- WZ Zn0.67Mg0.33O(0001) between (0001)-oriented zirconium plates with no voltage across them, 8 ML (cation planes), minority cation in zigzag chains, hcp Zr strained in-plane to the film, single domain, plane index counted from the interface P points away from: r2SCAN+rVV10 (remark: not checked against measurements; an interface reacted) mean cation Bader charge in cation plane 7 1.01 e, mean cation Bader charge in cation plane 8 -0.11 e
- wurtzite-phase Al0.67Sc0.33N (0001) layer between two grounded Ti-terminated TiN (111) contacts, 8 cation planes thick, ordered alloy with zigzag chains of the rarer cation, rock-salt TiN strained to fit the film, single domain, with Mg in place of all the outermost cations at its top interface, polarized away from the top interface, planes counted from the interface that the polarization points away from: r2SCAN+rVV10 (remark: not checked against measurements; the electrode is strained by up to 5.6%) mean cation Bader charge in cation plane 7 2.24 e, mean cation Bader charge in cation plane 8 1.77 e
- MFM capacitor at V = 0 (film: Pca21 Hf0.5Zr0.5O2 (001), both electrodes: VN (111) with V termination), 8 cation planes thick, ordered alloy, rock-salt VN strained to fit the film, abrupt single-domain model, polarization counted from cubic fluorite, polarized from bottom to top, with one O moved from the film's outermost layer into the electrode at the bottom interface, one per 79 Å², neutral cell, planes counted from the interface that the polarization points away from: r2SCAN+rVV10 (remark: not checked against measurements; an electrode reconstructed; the defect may be spread over several sites) mean cation Bader charge in cation plane 7 2.66 e, mean cation Bader charge in cation plane 8 2.16 e
- P4mm PbTiO3(001) slab between two RuO2-terminated SrRuO3(001) electrodes held at the same potential, 17 cation layers, PbO-terminated, cubic perovskite SrRuO3 electrodes clamped to the film's in-plane lattice, abrupt interfaces, single-domain state, Ca-terminated top interface (all outermost film cations replaced), upward polarization, planes counted from the bottom interface (the one P points away from): r2SCAN+rVV10 (remark: not checked against measurements) mean cation Bader charge in cation plane 7 1.44 e, mean cation Bader charge in cation plane 8 2.31 e, mean cation Bader charge in cation plane 9 1.44 e, mean cation Bader charge in cation plane 10 2.31 e, mean cation Bader charge in cation plane 11 1.44 e, mean cation Bader charge in cation plane 12 2.31 e
- a shorted capacitor of polar (Pca21) HfO2 (001) between Co-ended CoSi2(001) electrodes, 8 cation planes thick, fluorite-type CoSi2 strained to fit the film, abrupt single-domain model, polarization counted from cubic fluorite, polarized from bottom to top, with one O moved from the film's outermost layer into the electrode at the top interface, one per 52 Å², neutral cell, planes counted from the interface that the polarization points away from: r2SCAN+rVV10 (remark: not checked against measurements; the electrode is strained by up to 5.6%) mean cation Bader charge in cation plane 7 2.66 e, mean cation Bader charge in cation plane 8 2.31 e
- wurtzite Al0.67Sc0.33N(0001) film sandwiched between two Al(111) electrodes under short-circuit boundary conditions, 8 cation planes thick, ordered alloy with zigzag chains of the rarer cation, fcc Al strained to fit the film, abrupt single-domain model, polarized from bottom to top, with one N moved from the film's outermost layer into the electrode at the bottom interface, one per 55 Å², neutral cell, planes counted from the interface that the polarization points away from: r2SCAN+rVV10 (remark: not checked against measurements; an electrode reconstructed) mean cation Bader charge in cation plane 7 2.23 e, mean cation Bader charge in cation plane 8 2.05 e
- shorted capacitor of polar (Pca21) Hf0.5Zr0.5O2 (001) on Ti-ended TiN(111) and under Nb-ended NbN(111), 8 cation planes thick, ordered alloy, rock-salt TiN and rock-salt NbN strained to fit the film, abrupt single-domain model, polarization counted from cubic fluorite, polarized toward the top interface, planes counted from the interface that the polarization points away from: r2SCAN+rVV10 (remark: not checked against measurements; an electrode reconstructed) mean cation Bader charge in cation plane 7 2.64 e, mean cation Bader charge in cation plane 8 2.12 e
- zero-bias MIM junction of FE ZrO2(001) (Pca2_1) with W(110) on both sides, 8 cation planes thick, bcc W strained to fit the film, abrupt single-domain model, polarization counted from cubic fluorite, with 1/2 O removed and 1/2 F added for each outermost cation at its top interface, polarized away from the top interface, planes counted from the interface that the polarization points away from: r2SCAN+rVV10 (remark: not checked against measurements) mean cation Bader charge in cation plane 7 2.67 e, mean cation Bader charge in cation plane 8 2.28 e
- zero-bias MIM junction of FE Hf0.5Zr0.5O2(001) (Pca2_1) with Hf(0001) on both sides, 8 cation planes thick, ordered alloy, hcp Hf strained to fit the film, abrupt single-domain model, polarization counted from cubic fluorite, polarized from bottom to top, with one O moved from the film's outermost layer into the electrode at the bottom interface, one per 79 Å², neutral cell, planes counted from the interface that the polarization points away from: r2SCAN+rVV10 (remark: not checked against measurements; the electrode is strained by up to 5.1%) mean cation Bader charge in cation plane 7 2.66 e, mean cation Bader charge in cation plane 8 2.07 e